Calculated properties

| Compound | Case | Theory | Remark | Result |
|---|---|---|---|---|
| first transition state in the aqueous oxidation of the Si-Ge bond of Si(GeH3)2(OH)-GeH3 (a cluster model of SiGe) by peracetic acid | 3 further explicit waters, etchant at 1 mol/L, multistep oxidation; at this point: Si-O forms and 2 H transfers | ωB97M-V/SMD//B3LYP-D4 | - | Wiberg bond order between the central Si and the leaving Ge 0.91; intrinsic atomic orbital (IAO) charge on the Si center 0.73 e; IAO partial charge of the leaving germanium atom 0.17 e; Wiberg bond index of the forming Si–O bond 0.25 |
| first intermediate in the aqueous cleavage of the Si-Ge bond of SiH2(GeH3)-GeH3 (a cluster model of SiGe) by water | 3 further explicit waters, in pure water, associative path; at this point: adduct | ωB97M-V/SMD//B3LYP-D4 | - | Wiberg bond order between the central Si and the leaving Ge 0.95; intrinsic atomic orbital (IAO) charge on the Si center 0.62 e; IAO partial charge of the leaving germanium atom 0.16 e; new-bond Si–O Wiberg index 0.42 |
| first transition structure for hydrolytic scission of the Si-Ge bond of SiH(GeH3)F-GeH3, a molecular model of SiGe, in water | 3 further explicit waters, in pure water, associative path; at this point: Si-O forms and 2 H transfers | ωB97M-V/SMD//B3LYP-D4 | - | Wiberg bond order between the central Si and the leaving Ge 0.93; intrinsic atomic orbital (IAO) charge on the Si center 0.86 e; IAO partial charge of the leaving germanium atom 0.15 e; Wiberg bond index of the forming Si–O bond 0.44 |
| the first transition state in the aqueous cleavage of the Si-Ge bond of Si(OH)3-GeH3 (a cluster model of SiGe) by HF2⁻ | 3 further explicit waters, etchant at 1 mol/L, associative path; at this point: Si-F forms and H transfer | ωB97M-V/SMD//B3LYP-D4 | - | Wiberg bond order between the central Si and the leaving Ge 0.86; intrinsic atomic orbital (IAO) charge on the Si center 1.57 e; IAO partial charge of the leaving germanium atom 0.12 e; Wiberg bond index of the forming Si–F bond 0.24 |
| transition state in the aqueous oxidation of the Si-Ge bond of Si(GeH3)3-GeH3 (a cluster model of SiGe) by peracetic acid | 3 further explicit waters, etchant at 1 mol/L, one-step oxidation; at this point: Si-O forms, Ge-O forms, Si-Ge breaks, O-O breaks and H transfer | ωB97M-V/SMD//B3LYP-D4 | - | Wiberg bond order between the central Si and the leaving Ge 0.76; intrinsic atomic orbital (IAO) charge on the Si center 0.37 e; IAO partial charge of the leaving germanium atom 0.23 e; Wiberg bond index of the forming Si–O bond 0.42 |
| intermediate in the aqueous oxidation of the Si-Ge bond of SiH-Ge at a corner of a ten-atom cage cut from silicon and capped with H, as on a (111) face, with Si elsewhere (a cluster model of SiGe) by HO2⁻ | 3 further explicit waters, etchant at 1 mol/L, multistep oxidation; at this point: adduct | ωB97M-V/SMD//B3LYP-D4 | - | Wiberg bond order between the central Si and the leaving Ge 0.43; intrinsic atomic orbital (IAO) charge on the Si center 0.52 e; IAO partial charge of the leaving germanium atom -0.25 e; new-bond Si–O Wiberg index 0.49 |
| first transition state in the wet etching of SiGe by F⁻(aq), modeled as Si-Ge bond breaking in the Si(SiH3)2(OH)-GeH3 cluster | 3 further explicit waters, etchant at 1 mol/L, associative path; at this point: Si-F forms | ωB97M-V/SMD//B3LYP-D4 | - | Wiberg bond order between the central Si and the leaving Ge 0.88; intrinsic atomic orbital (IAO) charge on the Si center 0.66 e; IAO partial charge of the leaving germanium atom 0.11 e; Wiberg bond index of the forming Si–F bond 0.16 |
| first intermediate in the aqueous cleavage of the Si-Ge bond of Si(GeH3)F2-GeH3 (a cluster model of SiGe) by F⁻ | 3 further explicit waters, etchant at 1 mol/L, associative path; at this point: adduct | ωB97M-V/SMD//B3LYP-D4 | - | Wiberg bond order between the central Si and the leaving Ge 0.91; intrinsic atomic orbital (IAO) charge on the Si center 1.29 e; IAO partial charge of the leaving germanium atom 0.15 e |
| the first transition state in the aqueous oxidation of the Si-Ge bond of Si(SiH3)2(OH)-GeH3 (a cluster model of SiGe) by HO2⁻ | 3 further explicit waters, etchant at 1 mol/L, multistep oxidation; at this point: Si-O forms | ωB97M-V/SMD//B3LYP-D4 | - | Wiberg bond order between the central Si and the leaving Ge 0.87; intrinsic atomic orbital (IAO) charge on the Si center 0.63 e; IAO partial charge of the leaving germanium atom 0.11 e; Wiberg bond index of the forming Si–O bond 0.17 |
| the third transition state in the aqueous cleavage of the Si-Ge bond of SiF3-GeH3 (a cluster model of SiGe) by HF2⁻ | 3 further explicit waters, etchant at 1 mol/L, associative path; at this point: Si-Ge breaks | ωB97M-V/SMD//B3LYP-D4 | - | Wiberg bond order between the central Si and the leaving Ge 0.14; intrinsic atomic orbital (IAO) charge on the Si center 2.04 e; IAO partial charge of the leaving germanium atom -0.36 e |
| first transition state in the aqueous oxidation of the Si-Ge bond of SiF3-GeH3 (a cluster model of SiGe) by H2O2 | 3 further explicit waters, etchant at 1 mol/L, multistep oxidation; at this point: Si-O forms and H transfer | ωB97M-V/SMD//B3LYP-D4 | - | Wiberg bond order between the central Si and the leaving Ge 0.90; intrinsic atomic orbital (IAO) charge on the Si center 1.67 e; IAO partial charge of the leaving germanium atom 0.15 e; Wiberg bond index of the forming Si–O bond 0.36 |
| first intermediate in the aqueous cleavage of the Si-Ge bond of Si(OSiH3)2(GeH3)-GeH3 (a cluster model of SiGe under its native oxide) by HF2⁻ | 3 further explicit waters, etchant at 1 mol/L, associative path; at this point: adduct | ωB97M-V/SMD//B3LYP-D4 | - | Wiberg bond order between the central Si and the leaving Ge 0.89; intrinsic atomic orbital (IAO) charge on the Si center 1.19 e; IAO partial charge of the leaving germanium atom 0.14 e; new-bond Si–F Wiberg index 0.37 |
| first transition state in the aqueous oxidation of the Si-Ge bond of SiHF2-GeH3 (a cluster model of SiGe) by peracetic acid | 3 further explicit waters, etchant at 1 mol/L, multistep oxidation; at this point: Si-O forms and H transfer | ωB97M-V/SMD//B3LYP-D4 | - | Wiberg bond order between the central Si and the leaving Ge 0.93; intrinsic atomic orbital (IAO) charge on the Si center 1.34 e; IAO partial charge of the leaving germanium atom 0.16 e; Wiberg bond index of the forming Si–O bond 0.31 |
| second transition structure along the aqueous reaction pathway for F⁻-mediated Si–Ge scission in SiGe modeled as a SiH2(OH)-Ge(SiH3)3 cluster | 3 further explicit waters, etchant at 1 mol/L, associative path; at this point: Si-Ge breaks | ωB97M-V/SMD//B3LYP-D4 | - | Wiberg bond order between the central Si and the leaving Ge 0.66; intrinsic atomic orbital (IAO) charge on the Si center 1.15 e; IAO partial charge of the leaving germanium atom -0.40 e |
| the second transition state in the aqueous cleavage of the Si-Ge bond of SiH2(GeH3)-GeH3 (a cluster model of SiGe) by HF | 3 further explicit waters, etchant at 1 mol/L, associative path; at this point: Si-Ge breaks | ωB97M-V/SMD//B3LYP-D4 | - | Wiberg bond order between the central Si and the leaving Ge 0.45; intrinsic atomic orbital (IAO) charge on the Si center 0.78 e; IAO partial charge of the leaving germanium atom -0.23 e |
| first transition state in the aqueous cleavage of the Si-Ge bond of SiH2(GeH3)-GeH3 (a cluster model of SiGe) by OH⁻ with N(CH3)4⁺ | 3 further explicit waters, etchant at 1 mol/L, its parts already together, associative path; at this point: Si-O forms | ωB97M-V/SMD//B3LYP-D4 | a structure keeps a stray imaginary mode; the vibrations don't confirm a saddle | Wiberg bond order between the central Si and the leaving Ge 0.98; intrinsic atomic orbital (IAO) charge on the Si center 0.36 e; IAO partial charge of the leaving germanium atom 0.21 e; Wiberg bond index of the forming Si–O bond 0.17 |